{"formula": "the gas-phase reaction Ni(CO)3(PF3) → Ni(CO)3 + PF3", "xc": "PBE0-D3(BJ)", "d(Ni-P) to the leaving ligand in the reactant [Å]": 2.098, "total Mayer-Wiberg bond order to the leaving ligand": 0.49, "k_rel (relaxed force constant) of the bond undergoing dissociation [N/m]": 172, "Bader fragment charge of the leaving ligand before dissociation [e]": 0.02, "electronic dissociation energy to unrelaxed fragments [kJ mol⁻¹]": 157}